{"compound": "O vacancy near where Al2O3 meets the (0001) face of 4H-SiC", "system": "4.8 Å into the amorphous Al2O3 from interface 1, the Si face, (0001), of 4H-SiC against Al2O3, at a site bonded to 4 Al", "method": "HISS", "remark": "one site in one model; a lower structure may be missing; the same calculation in HSE06 missed its lab check", "Et − Ev (+2/0), 4H-SiC [eV]": 2.02}